At the hybrid DFT (HSE06) level, ZnTiBr6 (zinc titanium bromide) (space group R-3) shows a calculated electronic band gap of 2.0 eV. According to DFT-PBE, a sheet of BiSbTe3 (+4.5% biaxial strain in its plane) has a valence band maximum below the vacuum level of 5.4 eV.